{"formula": "Hg2CaO3", "sg": "P6_3/mcm, hexagonal", "xc": "r²SCAN", "magnetic moment per atom [Bohr magnetons per atom]": 0.0}
{"formula": "3R delafossite CuYO2", "xc": "r²SCAN", "magnetic moment per atom [Bohr magnetons per atom]": 0.0}
{"formula": "VHfO3", "sg": "R-3, rhombohedral", "xc": "r2SCAN+U", "magnetic moment per atom [Bohr magnetons per atom]": 0.0}
{"formula": "WNi2O6", "sg": "P-3, trigonal", "xc": "r2SCAN+U", "magnetic moment per atom [Bohr magnetons per atom]": 0.0}
{"formula": "Al2Co2Si", "sg": "P-3m1, trigonal", "xc": "r²SCAN", "magnetic moment per atom [Bohr magnetons per atom]": 0.0}
{"formula": "NiIn2Sb3", "sg": "P3", "xc": "r2SCAN+rVV10", "magnetic moment per atom [Bohr magnetons per atom]": 0.0}
{"formula": "Ga3CoV4Ti2", "sg": "R3m, rhombohedral", "xc": "r²SCAN", "magnetic moment per atom [Bohr magnetons per atom]": 0.3}
{"formula": "Fe2Ni2PdAs4", "sg": "Cm", "xc": "r2SCAN+rVV10", "remark": "the magnetic order is undecided", "magnetic moment per atom [Bohr magnetons per atom]": 0.6}
{"formula": "Pb4OS3", "sg": "Pm-3m, cubic", "xc": "r2SCAN+rVV10", "magnetic moment per atom [Bohr magnetons per atom]": 0.0}
{"formula": "Hf2BeO4", "sg": "I4/mmm, tetragonal", "xc": "PBEsol", "magnetic moment per atom [Bohr magnetons per atom]": 0.0}
{"formula": "AuLaSe", "sg": "P6_3/mmc, hexagonal", "xc": "r2SCAN+rVV10", "magnetic moment per atom [Bohr magnetons per atom]": 0.0}
{"formula": "TiCaC", "sg": "P4/nmm, tetragonal", "xc": "r²SCAN", "magnetic moment per atom [Bohr magnetons per atom]": 0.0}